Within optB88-vdW, V_Ge (q = 0) in CaGeN in P4/nmm (24-atom cell, from the pure elements) (remark: doubtful: it includes the strain energy of another functional's geometry) is found to have a ΔEf of 1.38 eV.
MgCd3S3Se in P3m1 was studied in DFT-HSE06, where its lattice parameter along the a axis equals 4.177 Å, its lattice constant c equals 13.59 Å, its ρ_calc equals 4.342 g cm⁻³, its mean nearest-neighbor separation equals 2.543 Å and its minimum nearest-neighbour distance equals 2.504 Å.
Ga_In (5-fold site) in Ca-Ag-In compound CaAg2In2 in Fmmm (1 in 12) was studied in DFT-PBEsol, where its density of states within about 0.4 eV of the Fermi energy equals 0.448 states/eV per atom.
The (110) surface of MoCo2Al in Fm-3m (6.2 Å film) was studied in DFT-PBEsol, where its net magnetic moment μ equals 0.08 μB per atom.
A neutral O vacancy (4-fold site) in CdVO3 in Pnma (40-atom cell, from the pure elements) was studied in DFT-PBEsol, where its ΔEf equals 3.66 eV.
Within HISS, Pu_Pt (q = 0) in cubic Laves phase PuPt2 (24-atom cell) is found to have a density of states within about 0.4 eV of the Fermi energy of 0.385 states/eV per atom, a spin polarization near the Fermi level of 18.05 %, a total spin moment ms of the cell of 47.59 μB and a largest atomic spin magnetic moment of 4.971 μB.
Within DFT-PBEsol, Vac_Zn (q = 0) (4-fold site) in zinc vanadium oxide ZnV2O4 in R3m (28-atom cell, from the pure elements) is found to have a ΔEf of 0.89 eV.
Vac_N (q = 0) (site 1 of 3) in VS2N3Br2 in P-1 (32-atom cell, from the pure elements) was studied in r²SCAN+D3(BJ)-ATM, where its ΔEf equals -0.42 eV.